With r²SCAN, we obtain for hexagonal PrVGe3 in P63/mmc a solar absorptance α_s (opaque) of 45 %, a visible light transmittance of a 10 nm film of 13 %, a spectral width of the hyperbolic regime of 0.00 eV and an average interband dielectric loss factor ε″ over the 800–2500 nm band of 19.
Calculations on HfZrAs2Te2 in Imm2 with r²SCAN yield a solar absorptance α_s (opaque) of 56 %, a visible light transmittance of a 10 nm film of 36 %, a spectral width of the hyperbolic regime of 0.00 eV and an average interband dielectric loss factor ε″ over the 800–2500 nm band of 20.
With r²SCAN, we obtain for monoclinic SrAsP2 in C2/m a solar absorptance α_s (opaque) of 65 %, a visible light transmittance of a 10 nm film of 41 %, a spectral width of the hyperbolic regime of 0.00 eV and an average interband dielectric loss factor ε″ over the 800–2500 nm band of 2.8.
Calculations on rhombohedral Tl3AsPo3 in R3m with r2SCAN+rVV10 yield a solar absorptance α_s (opaque) of 54 %, a visible light transmittance of a 10 nm film of 23 %, a spectral width of the hyperbolic regime of 0.00 eV and an average interband dielectric loss factor ε″ over the 800–2500 nm band of 8.8.
Calculations on tetragonal AgCu2SbTe4 in I-42m with r2SCAN+rVV10 yield a solar absorptance α_s (opaque) of 62 %, a visible light transmittance of a 10 nm film of 33 %, a spectral width of the hyperbolic regime of 0.00 eV and an average interband dielectric loss factor ε″ over the 800–2500 nm band of 16.
Calculations on rhombohedral BaBiO3 in R-3 with r²SCAN yield a solar absorptance α_s (opaque) of 80 %, a visible light transmittance of a 10 nm film of 91 %, a spectral width of the hyperbolic regime of 0.42 eV and an average interband dielectric loss factor ε″ over the 800–2500 nm band of 4.8.
Calculations on LaY2InC in P4/mmm with r²SCAN yield a solar absorptance α_s (opaque) of 52 %, a visible light transmittance of a 10 nm film of 26 %, a spectral width of the hyperbolic regime of 0.00 eV and an average interband dielectric loss factor ε″ over the 800–2500 nm band of 18.
Calculations on rhombohedral EuBN2 in R-3c with r²SCAN yield a solar absorptance α_s (opaque) of 76 %, a visible light transmittance of a 10 nm film of 77 %, a spectral width of the hyperbolic regime of 0.00 eV and an average interband dielectric loss factor ε″ over the 800–2500 nm band of 10.
With r2SCAN+rVV10, we obtain for hexagonal NaAuTe in P63/mmc a solar absorptance α_s (opaque) of 70 %, a visible light transmittance of a 10 nm film of 59 %, a spectral width of the hyperbolic regime of 0.00 eV and an average interband dielectric loss factor ε″ over the 800–2500 nm band of 8.3.
Calculations on orthorhombic Cu2SnSe2S in Cmc21 with r²SCAN yield a solar absorptance α_s (opaque) of 68 %, a visible light transmittance of a 10 nm film of 53 %, a spectral width of the hyperbolic regime of 0.00 eV and an average interband dielectric loss factor ε″ over the 800–2500 nm band of 6.5.
With r²SCAN, we obtain for cubic Cr6RuSi in Pm-3 a solar absorptance α_s (opaque) of 38 %, a visible light transmittance of a 10 nm film of 13 % and an average interband dielectric loss factor ε″ over the 800–2500 nm band of 59.
With r²SCAN, we obtain for rhombohedral CuAsO3 in R-3 a solar absorptance α_s (opaque) of 80 %, a visible light transmittance of a 10 nm film of 67 %, a spectral width of the hyperbolic regime of 0.00 eV and an average interband dielectric loss factor ε″ over the 800–2500 nm band of 3.6.
Calculations on monoclinic AgAsSeS in Pm with r²SCAN yield a solar absorptance α_s (opaque) of 60 %, a visible light transmittance of a 10 nm film of 36 %, a spectral width of the hyperbolic regime of 0.00 eV and an average interband dielectric loss factor ε″ over the 800–2500 nm band of 11.
With r²SCAN, we obtain for BaSrCuGeSi2 in Fmmm a solar absorptance α_s (opaque) of 58 %, a visible light transmittance of a 10 nm film of 30 %, a spectral width of the hyperbolic regime of 0.00 eV and an average interband dielectric loss factor ε″ over the 800–2500 nm band of 13.
With r2SCAN+rVV10, we obtain for monoclinic InTaI6 in C2/m a solar absorptance α_s (opaque) of 68 %, a visible light transmittance of a 10 nm film of 52 %, a spectral width of the hyperbolic regime of 0.92 eV and an average interband dielectric loss factor ε″ over the 800–2500 nm band of 3.4.
Calculations on monoclinic SnBF4 in P21/c with r²SCAN yield a solar absorptance α_s (opaque) of 71 %, a visible light transmittance of a 10 nm film of 46 %, a spectral width of the hyperbolic regime of 1.12 eV and an average interband dielectric loss factor ε″ over the 800–2500 nm band of 6.7.